DFT results

Compound & Space group & System & Theory & Remark & Unstable stacking fault energy (relaxed only along the normal) [mJ/m²] & Fault energy after the whole slip (relaxed only along the normal) [mJ/m²] \\
\hline
BeSe & F-43m & slip by 1/6[11-2] on (111), in the glide set & HSE06 on r2SCAN geometries & not checked against measurements & 1018 & 36.8 \\